{"compound": "gaseous IF6", "system": "name: iodine hexafluoride", "method": "binary-encounter-Bethe (BEB) theory on G0W0 levels//ωB97X-D3(BJ)", "remark": "not checked against measurements", "electron energy at which the ionization cross section peaks [eV]": 115}
{"compound": "uncovered amorphous HfO2 surface", "system": "etch step *HfBr + HBr(g) → *HfBr-Br + H (on 1 O) (HBr splitting its H-Br bond; once the site has reacted with 1 HBr), periodic surface cell, 1.19 nm² in area", "method": "HSE06-D3(BJ)//r²SCAN+rVV10", "remark": "not checked against measurements; one patch of a glass that a learned potential made; the product is barely a minimum", "energy of the product relative to the separated reactants [eV]": -0.03}
{"compound": "Pd2Si", "space_group": "#189", "system": "Ni_Pd, lowest of the nonequivalent sites, elemental-reference or zero-vacancy-energy bounds for the rich limits, equilibrium with other compounds disregarded", "method": "RPBE on r²SCAN geometries", "remark": "not checked against measurements", "solution energy of Ni under Pd-rich conditions, relative to bulk Ni [eV]": 0.27, "solution energy of Ni under Si-rich conditions, relative to bulk Ni [eV]": -0.72}
{"compound": "bixbyite-structure Y2O3(111) surface hydroxylated with 3.1 bridge-bonded OH per nm²", "system": "reaction O-H* + YCp3 → O-Y(C5H5)2* + CpH (first ligand exchange), slab model with a 1.94 nm² lateral cell", "method": "r²SCAN+rVV10", "R(H-C) in the transition-state geometry, new bond [Å]": 1.27, "R(Y-O) in the transition-state geometry, new bond [Å]": 3.52, "d(O–H) at the TS (bond cleaved) [Å]": 1.42, "TS bond length r(Y–C), shortest of 5 bonds broken in the reaction [Å]": 3.02, "length of the longest of 5 scissile Y–C bonds in the TS geometry [Å]": 4.40, "lower limit of the transition-state imaginary frequency [cm^-1]": 689}
{"compound": "interstitial H in amorphous Sn-Zn-O with an Sn/Zn atomic ratio of 1/2", "system": "averaged over O sites with O–Sn coordination number 3", "method": "r2SCAN meta-GGA", "remark": "a learned potential made the glass; not checked against measurements", "ΔE_site relative to the average oxygen site (charge +1) [eV]": 0.29}
{"compound": "amorphous Ga-Zn-O with Ga:Zn = 1:1", "system": "Zn atom (with a share of the trapped electrons; neighbours O at 1.85 and 2.19 Å; nearest metal Ga at 2.41 Å; 3.82 Å from the defect) at interstitial H (charge -1; as a hydroxyl; nearest metals Zn at 2.4 Å, Ga at 2.5 Å, Ga at 2.6 Å, Zn at 2.7 Å and Ga at 3.0 Å)", "method": "LAK on r²SCAN geometries", "remark": "such values missed their lab check; a learned potential made the glass; metals trap two of the electrons; includes a lasting rearrangement of the glass", "electric quadrupole interaction constant C_Q(⁶⁷Zn) [MHz]": -45.3, "η (EFG)": 0.81}
{"compound": "Cl-covered Ru(10-10) (1.1 Cl atoms per nm² on the terrace)", "system": "etch step *RuO2 + *Cl → RuO2Cl(g) (the Ru is an adatom, and takes Cl from the terrace), periodic surface cell, 0.92 nm² in area", "method": "RPBE//r²SCAN+rVV10", "remark": "not checked against measurements; its electronic state is in doubt; r2SCAN+rVV10's magnetism here may be an artefact", "reaction barrier [eV]": 0.50, "Ea,rev (from the adsorbed products) [eV]": -0.02}
{"compound": "AlN", "system": "(C_N + Zn_Al) complex, charge state -1, total spin 1/2, approximate point group C3v", "method": "r²SCAN on HSE06 geometries", "summed spin population Σρ(Al) [electrons]": 0.05, "summed spin population Σρ(C) [electrons]": 0.58, "summed spin population Σρ(N) [electrons]": 0.26, "summed spin population Σρ(Zn) [electrons]": 0.11}
{"compound": "F monomer on monolayer MoSe2", "method": "DFT (PBEsol)", "remark": "the same calculation in r2SCAN+rVV10 missed its lab check on barriers", "hopping diffusion barrier E_hop along the lowest-barrier direction [eV]": 0.195}
{"compound": "amorphous indium gallium zinc oxide with an atomic ratio of In:Ga:Zn = 10:1:1", "system": "O atom (of a hydroxyl; neighbours In at 2.25 Å (which has 6 O), In at 2.27 Å (6 O), In at 2.28 Å (6 O); H at 0.983 Å; 0.98 Å from the defect) at interstitial H (charge +1; as a hydroxyl; nearest metals In at 2.8 Å, In at 2.9 Å, In at 2.9 Å, In at 3.0 Å and In at 3.0 Å)", "method": "HSE06 ΔSCF on r²SCAN geometries", "remark": "a learned potential made the glass; includes a lasting rearrangement of the glass; without the cell's charged background, about 0.2 eV higher per unit of positive charge", "O 1s XPS binding energy shift vs. the mean over O atoms in the defect-free film [eV]": 1.21}
{"compound": "galena (PbS)", "space_group": "#225", "system": "Mo_i", "method": "HSE06 hybrid DFT", "remark": "a lower state may be missing; this method missed its lab check on levels", "zero-phonon energy for electron capture at a centre of charge +4 [eV]": 0.48, "structural relaxation energy after a defect of charge +4 captures an electron [eV]": 0.47, "average vibrational quantum for electron capture by a centre of charge +4 [meV]": 26, "lower bound on the Huang–Rhys factor S for electron capture in charge state +4": 18.3, "classical activation energy for non-radiative electron capture by a centre of charge +4 [eV]": 0.00}
{"compound": "germanium dangling bond with two Si back-bonds and one Ge back-bond near the SiO2/Si0.25Ge0.75(001) interface, Si0.25Ge0.75 relaxed", "system": "0.9 Å into the Si0.25Ge0.75 from interface 1, total charge 0, reaction: Ge-H + HF → Ge-F + H2", "method": "r²SCAN+rVV10", "remark": "one path at one site in one model; an end point may not be fully relaxed; not checked against measurements", "initial state (IS) energy with the noninteracting neutral passivated defect and HF gas molecule as the reference [eV]": -0.41, "energy of the activated complex (ref. charge-neutral passivated site alone and free HF) [eV]": 1.33, "energy of the final configuration relative to an isolated uncharged passivated centre and one HF molecule in vacuum [eV]": 0.42, "asymptotic reaction energy (separated reactants to separated products) [eV]": -0.45}
{"compound": "N2OSi2", "system": "oxygen recoil atom, sinoite-type, a > b > c, coordinated by 2 Si, 200-atom cell, T = 0 K, initial velocity along [-0.15 1 0.99], 64° from a bond vector toward a neighbor, aimed to miss the O atom 3.3 Å ahead by 0.7 Å, one run at a recoil energy of 15.7 eV", "method": "r2SCAN meta-GGA", "remark": "not checked against measurements", "stored defect energy after relaxation [eV]": 8.48}
{"compound": "dried a-SiO2 with strained, exposed Si atoms and 1.4 free OH groups per nm²", "system": "surface O atom (bonded to Si, and to Si of the adsorbate; 0.9 Å below the adsorbate-free surface's top heavy atom) beside reacted SiH3(NMe2) (split into C2H8NSi (on O) and H (on Si)), adsorbed at a surface density of 0.69 × 10¹⁴ per cm²", "method": "r²SCAN on r²SCAN+rVV10 geometries", "remark": "one small patch, and a learned potential made the glass; the surface is metastable, as it has a lower form; other products may be lower", "O Bader charge (ground state) [e]": -1.63, "Bader charge on O in the core-hole state, including the charge of the hole [e]": -0.91}
{"compound": "CSi", "space_group": "#186", "system": "carbon recoil atom, 4H, one of the inequivalent sites, 4 bonds to Si, 192-atom cell, T = 0 K, recoil ~3° off [0001], 68° off the vector to a bonded neighbor, impact parameter b = 0.2 Å for Si lying 3.1 Å ahead, E_PKA = 97.2 eV, single run", "method": "r²SCAN molecular dynamics", "PKA displacement at t = 2.28 fs [Å]": 0.89, "PKA displacement at t = 3.15 fs [Å]": 1.23, "PKA displacement at t = 4.93 fs [Å]": 1.88, "PKA displacement at t = 7.28 fs [Å]": 2.43, "PKA displacement at t = 10.55 fs [Å]": 2.30, "PKA displacement at t = 16.06 fs [Å]": 2.12}
{"compound": "oxidation of the Zn–S bond in the ZnS cluster model Zn(OH)(H2O)2-SH by H2O2 in aqueous solution", "system": "3 additional explicit water molecules, 1 M etchant, stepwise oxidation", "method": "LC-ωPBE-D3(BJ)/SMD//B3LYP-D4", "remark": "this method missed its lab check; the metal has fewer neighbors than in many solids, so may react far more easily than its film; the metal may hold too few waters; ωB97M-V's barriers on metals are below measured ones", "largest free energy barrier at 25 °C measured from the reactants or any preceding minimum [kJ/mol]": 151.9, "log10 of the per-bond transition state theory rate in s⁻¹ at 25 °C in 1 M etchant": -13.8}
{"compound": "InAl3As4", "space_group": "P-43m", "system": "Ba on Al's site, an ordered alloy", "method": "HSE06 hybrid DFT", "remark": "not checked against measurements", "(+/0) CTL above the VBM [eV]": 0.23, "(+/0) CTL below the CBM [eV]": 1.92, "(0/-) CTL above the VBM [eV]": 0.80, "(0/-) CTL below the CBM [eV]": 1.35}
{"compound": "Cl-terminated Si0.5Ge0.5(100)-(2×1) with one Cl per dimer atom", "system": "etch step (*Ge)(*Si)GeCl2 + HCl(g) → (*Ge)GeCl3 + *SiH (HCl breaking the Ge-Si back bond; once the site has reacted with 1 HCl), at the Ge initially bonded to Cl at 2.17 and 2.18 Å, Si at 2.41 Å and Ge at 2.45 Å, breaking its 2.41 Å bond, 1.22 nm² cell", "method": "r²SCAN+rVV10", "remark": "includes the strain of a crowded layer; its k-points omit Γ, so the gap may be too wide; one random arrangement of the alloy", "vacuum-referenced highest occupied eigenvalue of the slab prior to the step [eV]": -6.32, "vacuum-aligned LUMO level of the starting slab [eV]": -4.79}
{"compound": "H3PO4-aided aqueous reaction of water with the SiCN model cluster Si(OH)3-N(CH3)2 that breaks the Si–N bond", "system": "3 additional explicit H₂O, etchant at 1 mol L⁻¹, associative reaction path", "method": "r²SCAN-D4/SMD//B3LYP-D4", "remark": "this method missed its lab check; ωB97M-V's Si-N barriers are far below those from measured etch rates", "largest free energy barrier at 25 °C measured from the reactants or any preceding minimum [kJ/mol]": 21.6, "log10 of the per-bond transition state theory rate in s⁻¹ at 25 °C in 1 M etchant": 9.0}
{"compound": "gas-phase reaction Ru(cyclo[CHCHCHCHN])(EtCp) + C6H5OH → Ru(OC6H5)(cyclo[CHCHCHCHN]) + EtCpH", "system": "second reactant: a molecular model of a phenolic hydroxyl; surface modeled: an oxidised carbon mask, or a resist; EtCpH: 1-ethylcyclopentadiene", "method": "ωB97M-V//ωB97X-D3(BJ)", "Eckart tunneling coefficient of the highest-lying transition state at 100 °C": 1, "Eckart tunneling coefficient of the highest-lying transition state at 200 °C": 1, "Eckart tunneling coefficient of the highest-lying transition state at 300 °C": 1, "Eckart tunneling coefficient of the highest-lying transition state at 400 °C": 1}
{"compound": "amorphous In-Ga oxide (In:Ga = 1:1)", "system": "O atom (bonded to 3 In and 1 Ga; 2.89 Å from the defect) at interstitial H (charge -1; as a hydroxyl; nearest metals Ga at 2.6 Å, In at 2.7 Å, In at 2.9 Å, In at 2.9 Å and Ga at 2.9 Å)", "method": "LAK on r²SCAN geometries", "remark": "such values missed their lab check; a learned potential made the glass; metals trap two of the electrons, and in HSE06 such forms are almost never as stable as charge +1", "¹⁷O quadrupolar coupling constant C_Q [MHz]": 3.03}
{"compound": "H_i in amorphous InGaZnO4", "system": "168-atom cell, configuration 2", "method": "DD-PBE0 + transition-state theory with r²SCAN prefactors", "remark": "a learned potential made the glass; the activation energy is too high, to judge by measurements", "log10 of the Arrhenius prefactor of the diffusivity in cm²/s for charge +1 between 100 and 400 °C": -2.1}
{"compound": "amorphous In-Ga-O with In:Ga = 2:1", "system": "O atom (bonded to 2 In and 1 Ga at 1.84 to 2.15 Å), defect-free, melt-quenched sample 3", "method": "HSE06 on r²SCAN geometries", "remark": "such values missed their lab check; a learned potential made the glass", "¹⁷O quadrupolar coupling constant C_Q [MHz]": 4.03}
{"compound": "bare Al(111) substrate", "system": "ordered monolayer of the carboxylic acid C7HF5O2 (R-COOH → RCOO* + ½ H2, R = pentafluorophenyl), 2.9 × 10¹⁴ molecules/cm², 1 per cell", "method": "rev-vdW-DF2", "remark": "this kind of calculation missed its lab check; such changes were mostly too negative; a thicker slab binds a little more weakly", "work function shift ΔΦ on coating [eV]": 0.04}